Calculated properties

At the r²SCAN level, mode I cleavage on (001) in tantalum trialuminide (TaAl3) (space group I4/mmm) (D022 structure, cut between atomic planes 2.12 Å apart, with Al outermost on one side and Ta and Al on the other) shows a decohesion energy without relaxation at a separation of 1.05 Å beyond the equilibrium interplanar spacing of 2.587 J m⁻², a decohesion energy without relaxation at a separation of 1.4 Å beyond the equilibrium interplanar spacing of 3.361 J m⁻², a decohesion energy without relaxation at a separation of 1.9 Å beyond the equilibrium interplanar spacing of 4.045 J m⁻², a decohesion energy without relaxation at a separation of 2.6 Å beyond the equilibrium interplanar spacing of 4.446 J m⁻², a decohesion energy without relaxation at a separation of 3.6 Å beyond the equilibrium interplanar spacing of 4.608 J m⁻² and an unrelaxed W_sep at large separation of 4.655 J m⁻². According to r²SCAN, (0001) cleavage with B occupying interstitial sites on the fracture plane in ruthenium (Ru) (space group P6_3/mmc) (boron sheet concentration 3.95/nm², equivalent to 1 in every 4 primitive planar cells, neutral supercell, split at an interlayer distance of 2.13 Å) has a decohesion energy without relaxation at a separation of 0.25 Å beyond the equilibrium interplanar spacing of 0.426 J m⁻², a decohesion energy without relaxation at a separation of 0.45 Å beyond the equilibrium interplanar spacing of 1.098 J m⁻², a decohesion energy without relaxation at a separation of 0.59 Å beyond the equilibrium interplanar spacing of 1.622 J m⁻², a decohesion energy without relaxation at a separation of 0.65 Å beyond the equilibrium interplanar spacing of 1.850 J m⁻², a decohesion energy without relaxation at a separation of 0.9 Å beyond the equilibrium interplanar spacing of 2.752 J m⁻² and a decohesion energy without relaxation at a separation of 1.4 Å beyond the equilibrium interplanar spacing of 4.131 J m⁻². At the PBEsol level, cleavage through a sheet of Sb on Fe sites in the (110) plane of Fe (space group Im-3m) (4.55 Sb per nm² or 1 per 4 primitive cells of the plane, neutral cell, cut between atomic planes 1.97 Å apart) shows a decohesion energy without relaxation at a separation of 0.25 Å beyond the equilibrium interplanar spacing of 0.387 J m⁻², a decohesion energy without relaxation at a separation of 0.45 Å beyond the equilibrium interplanar spacing of 0.984 J m⁻², a decohesion energy without relaxation at a separation of 0.51 Å beyond the equilibrium interplanar spacing of 1.178 J m⁻², a decohesion energy without relaxation at a separation of 0.65 Å beyond the equilibrium interplanar spacing of 1.629 J m⁻², a decohesion energy without relaxation at a separation of 0.9 Å beyond the equilibrium interplanar spacing of 2.361 J m⁻² and a decohesion energy without relaxation at a separation of 1.4 Å beyond the equilibrium interplanar spacing of 3.409 J m⁻². At the r²SCAN level, (111) cleavage with Sc replacing Al atoms at the fracture plane in aluminum (Al) (space group Fm-3m) (scandium sheet concentration 3.63/nm², equivalent to 1 in every 4 primitive planar cells, neutral supercell, split at an interlayer distance of 2.30 Å) shows a decohesion energy without relaxation at a separation of 0.25 Å beyond the equilibrium interplanar spacing of 0.148 J m⁻², a decohesion energy without relaxation at a separation of 0.45 Å beyond the equilibrium interplanar spacing of 0.394 J m⁻², a decohesion energy without relaxation at a separation of 0.51 Å beyond the equilibrium interplanar spacing of 0.475 J m⁻², a decohesion energy without relaxation at a separation of 0.65 Å beyond the equilibrium interplanar spacing of 0.660 J m⁻², a decohesion energy without relaxation at a separation of 0.9 Å beyond the equilibrium interplanar spacing of 0.957 J m⁻² and a decohesion energy without relaxation at a separation of 1.4 Å beyond the equilibrium interplanar spacing of 1.389 J m⁻². According to r²SCAN, (111) cleavage with W replacing Cu atoms at the fracture plane in copper (Cu) (space group Fm-3m) (tungsten sheet concentration 4.52/nm², equivalent to 1 in every 4 primitive planar cells, neutral supercell, split at an interlayer distance of 2.06 Å) has a decohesion energy without relaxation at a separation of 2.2 Å beyond the equilibrium interplanar spacing of 3.134 J m⁻² and an unrelaxed W_sep at large separation of 3.405 J m⁻². According to r²SCAN, mode I cleavage on (111) in gold (Au) (space group Fm-3m) (split where the atomic layer spacing is 2.38 Å) has a decohesion energy without relaxation at a separation of 0.15 Å beyond the equilibrium interplanar spacing of 0.074 J m⁻², a decohesion energy without relaxation at a separation of 0.3 Å beyond the equilibrium interplanar spacing of 0.232 J m⁻², a decohesion energy without relaxation at a separation of 0.45 Å beyond the equilibrium interplanar spacing of 0.421 J m⁻², a decohesion energy without relaxation at a separation of 0.6 Å beyond the equilibrium interplanar spacing of 0.610 J m⁻², a decohesion energy without relaxation at a separation of 0.8 Å beyond the equilibrium interplanar spacing of 0.840 J m⁻² and a decohesion energy without relaxation at a separation of 1.05 Å beyond the equilibrium interplanar spacing of 1.079 J m⁻². According to r²SCAN, mode I cleavage on (100) in titanium disilicide (TiSi2) (space group Fddd) (C54 phase, b < a < c, cleaved at the 0.62 Å interlayer spacing, both surfaces Si-terminated) (remark: r2SCAN probably overstates the clean faces' magnetism) has a decohesion energy without relaxation at a separation of 0.15 Å beyond the equilibrium interplanar spacing of 0.105 J m⁻², a decohesion energy without relaxation at a separation of 0.3 Å beyond the equilibrium interplanar spacing of 0.361 J m⁻², a decohesion energy without relaxation at a separation of 0.45 Å beyond the equilibrium interplanar spacing of 0.700 J m⁻², a decohesion energy without relaxation at a separation of 0.6 Å beyond the equilibrium interplanar spacing of 1.079 J m⁻², a decohesion energy without relaxation at a separation of 0.71 Å beyond the equilibrium interplanar spacing of 1.367 J m⁻² and a decohesion energy without relaxation at a separation of 0.8 Å beyond the equilibrium interplanar spacing of 1.603 J m⁻². According to r²SCAN, mode I cleavage on (001) in nickel monosilicide (NiSi) (space group Pnma) (MnP structure, setting with c > a > b, interlayer spacing 0.93 Å at the cut, Si termination on both surfaces) has a decohesion energy without relaxation at a separation of 0.15 Å beyond the equilibrium interplanar spacing of 0.137 J m⁻², a decohesion energy without relaxation at a separation of 0.3 Å beyond the equilibrium interplanar spacing of 0.470 J m⁻², a decohesion energy without relaxation at a separation of 0.45 Å beyond the equilibrium interplanar spacing of 0.899 J m⁻², a decohesion energy without relaxation at a separation of 0.6 Å beyond the equilibrium interplanar spacing of 1.358 J m⁻², a decohesion energy without relaxation at a separation of 0.8 Å beyond the equilibrium interplanar spacing of 1.948 J m⁻² and a decohesion energy without relaxation at a separation of 1.05 Å beyond the equilibrium interplanar spacing of 2.588 J m⁻². According to r²SCAN, cleavage on the (111) plane of NaCl (space group Fm-3m) (cut between atomic planes 1.62 Å apart, with Na outermost on one side and Cl on the other) has a decohesion energy without relaxation at a separation of 1.4 Å beyond the equilibrium interplanar spacing of 1.249 J m⁻², a decohesion energy without relaxation at a separation of 1.47 Å beyond the equilibrium interplanar spacing of 1.334 J m⁻², a decohesion energy without relaxation at a separation of 1.9 Å beyond the equilibrium interplanar spacing of 1.852 J m⁻², a decohesion energy without relaxation at a separation of 2.6 Å beyond the equilibrium interplanar spacing of 2.560 J m⁻² and a decohesion energy without relaxation at a separation of 3.6 Å beyond the equilibrium interplanar spacing of 3.047 J m⁻². According to r²SCAN, cleavage through a sheet of Y on Al sites in the (10-10) plane of AlN (space group P63mc) (wurtzite structure, 1.62 Y per nm² or 1 per 4 primitive cells of the plane, neutral cell, cut between atomic planes 1.79 Å apart, with Al and N outermost on both sides) has a decohesion energy without relaxation at a separation of 0.25 Å beyond the equilibrium interplanar spacing of 0.541 J m⁻², a decohesion energy without relaxation at a separation of 0.45 Å beyond the equilibrium interplanar spacing of 1.332 J m⁻², a decohesion energy without relaxation at a separation of 0.65 Å beyond the equilibrium interplanar spacing of 2.149 J m⁻², a decohesion energy without relaxation at a separation of 0.9 Å beyond the equilibrium interplanar spacing of 3.055 J m⁻², a decohesion energy without relaxation at a separation of 1.4 Å beyond the equilibrium interplanar spacing of 4.320 J m⁻² and a decohesion energy without relaxation at a separation of 2.2 Å beyond the equilibrium interplanar spacing of 5.216 J m⁻². At the r²SCAN level, mode I cleavage on (100) in lead telluride (PbTe) (space group Fm-3m) (both surfaces Pb–Te terminated, initial interplanar distance 3.27 Å at the cleavage plane) shows a decohesion energy without relaxation at a separation of 0.15 Å beyond the equilibrium interplanar spacing of 0.021 J m⁻², a decohesion energy without relaxation at a separation of 0.3 Å beyond the equilibrium interplanar spacing of 0.068 J m⁻², a decohesion energy without relaxation at a separation of 0.45 Å beyond the equilibrium interplanar spacing of 0.125 J m⁻², a decohesion energy without relaxation at a separation of 0.6 Å beyond the equilibrium interplanar spacing of 0.184 J m⁻², a decohesion energy without relaxation at a separation of 0.8 Å beyond the equilibrium interplanar spacing of 0.256 J m⁻² and a decohesion energy without relaxation at a separation of 1.05 Å beyond the equilibrium interplanar spacing of 0.332 J m⁻². At the r²SCAN level, (111) cleavage with As replacing Rh atoms at the fracture plane in rhodium (Rh) (space group Fm-3m) (arsenic sheet concentration 4.0/nm², equivalent to 1 in every 4 primitive planar cells, neutral supercell, split at an interlayer distance of 2.19 Å) shows a decohesion energy without relaxation at a separation of 0.25 Å beyond the equilibrium interplanar spacing of 0.368 J m⁻², a decohesion energy without relaxation at a separation of 0.45 Å beyond the equilibrium interplanar spacing of 0.909 J m⁻², a decohesion energy without relaxation at a separation of 0.65 Å beyond the equilibrium interplanar spacing of 1.464 J m⁻², a decohesion energy without relaxation at a separation of 0.9 Å beyond the equilibrium interplanar spacing of 2.068 J m⁻², a decohesion energy without relaxation at a separation of 1.4 Å beyond the equilibrium interplanar spacing of 2.907 J m⁻² and a decohesion energy without relaxation at a separation of 2.2 Å beyond the equilibrium interplanar spacing of 3.503 J m⁻².